DFT (PBEsol) predicts that HgZn5S5Se in P3m1 has a volume of 20.7 Å³/atom.